r²SCAN predicts that the (010) surface of Fe2Co5Ge in Pbam has a work function of 4.63 eV.
r²SCAN predicts that the (1 3 1) face of zirconium tantalum carbide (Zr4Ta2C5) in C2/m, #12 has a work function of 3.43 eV.
PBEsol predicts that the (1 3 1) face of lanthanum silver silicide (LaAgSi2) in Cmcm, #63 has a work function of 4.10 eV.
r2SCAN+rVV10 gives the (11-20) face of Nb5CuSn3 intermetallic in P63/mcm, #193 a work function of 4.41 eV.
r2SCAN+rVV10 gives the (11-20) face of palladium telluride (Pd3Te8) in R-3, #148 a work function of 4.81 eV.
r²SCAN gives the (0 2 1) face of tantalum telluride (TaTe5) in Cmcm, #63 a work function of 4.46 eV.
r²SCAN gives the (411) surface of Ti5GaSb2 in I4/mcm a work function of 3.85 eV.
r²SCAN predicts that the (01-12) face of Ca3Cu2Al7 intermetallic in R-3m, #166 has a work function of 3.58 eV.
r²SCAN predicts that the (001) surface of AcPd2Al5 in Immm has a work function of 3.33 eV.
PBEsol predicts that the (11-21) face of SrPd2Pt3 intermetallic in P6/mmm, #191 has a work function of 4.60 eV.
r²SCAN gives the (010) surface of Sc3Te in Cmcm a work function of 3.74 eV.
r²SCAN gives the (1 1 2) face of HoNiGa2 intermetallic in Cmcm, #63 (no spin) a work function of 3.99 eV.
r²SCAN predicts that the (1 0 3) face of tungsten ruthenium silicide (WRu3Si2) in P4/mmm, #123 has a work function of 4.95 eV.
r2SCAN+rVV10 predicts that the (10-14) face of yttrium platinum selenide (Y2PtSe) in R-3m, #166 has a work function of 3.42 eV.
PBEsol gives the (0 1 0) face of titanium germanide (Ti6Ge5) in Ibam, #72 a work function of 4.45 eV.
RPBE predicts that the (2 1 0) face of bismuth platinum selenide (BiPtSe) in P213, #198 has a work function of 4.30 eV.
r²SCAN gives a (1 0 0)-oriented cubic Ti2C surface a work function of 3.80 eV.
r²SCAN predicts that the (331) surface of Ta2CrRe in Fm-3m has a work function of 4.28 eV.
r²SCAN gives the (01-15) face of barium oxide (Ba4O3) in R-3m, #166 a work function of 2.51 eV.
r²SCAN predicts that the (0 1 0) face of tantalum nickel boride (TaNiB) in Cmcm, #63 (no spin) has a work function of 5.06 eV.
r²SCAN gives the (0 3 1) face of TaSn intermetallic in Immm, #71 a work function of 4.23 eV.
r²SCAN predicts that the (1 2 1) face of scandium copper silicide (Sc3Cu4Si4) in Immm, #71 has a work function of 4.32 eV.
r²SCAN predicts that a (1 0 5)-oriented low-temperature Ir2LaSi2 surface has a work function of 3.49 eV.
r²SCAN gives the (001) surface of Ba5O4 in I4/m a work function of 2.27 eV.